Task: estimate the r2SCAN result for rhombohedral tetraaluminium tricarbide (R-3m, no. 166) (-1% biaxial strain in the (10-10) plane).
Answer: energy relative to the unstrained cell 2.796 meV/atom and mean in-plane stress, positive in tension -3.956 GPa